Formula; Symmetry; Theory; X-ray absorption cross section at the first maximum of the oxygen K edge from the Bethe–Salpeter equation [Mb]
(NO)(PF6) (nitrosonium hexafluorophosphate); P21; the Bethe-Salpeter equation for an X-ray absorption spectrum (on r²SCAN's bands); 10.08